monoclinic ZrO2 [P21/c], Cr on Zr's site, charge +1, spin 1/2, about C1 symmetry, nucleus: Zr with 7 O at 2.03 to 2.30 Å, 3.13 Å from the atom with the most spin
functional: PBEsol on HSE06 geometries
remark: hardly checked against measurements for such a metal; the isotropic part is numerically unsure by about 3 MHz; the isotropic part lacks core polarization
⁹¹Zr isotropic hyperfine coupling constant: -25.0 MHz

alpha-quartz SiO2 [P3221], substitutional Zr impurity at the Si site complexed with a substitutional Zr impurity at the Si site (Zr_Si–Zr_Si), charge -1, spin 1/2, about C1 symmetry, nucleus: Zr with 4 O at 1.97 to 1.99 Å, part of the defect and with the most spin
functional: PBEsol on HSE06 geometries
remark: hardly checked against measurements for such a metal; a lower, rearranged state exists; much of the isotropic part may be the PAW potential's error; the isotropic part is numerically unsure by about 3 MHz; the orbital term is left out, and may be large; the isotropic part lacks core polarization
⁹¹Zr isotropic hyperfine coupling constant: -198 MHz